Simulation summary

With r²SCAN+rVV10, we obtain for an F atom (bonded to B, and to Hf of the surface) of intact adsorbed BF3 on fluorinated monoclinic HfO2(-111), with 18.3 F per nm² (coverage 0.76 per nm²) (remark: the surface is metastable, as it has a lower form; a bond of the surface opens) a F–B bond length of 1.47 Å, a d(F–Hf_surf) of 2.20 Å and a height relative to the topmost heavy atom of the surface before adsorption of -0.1 Å.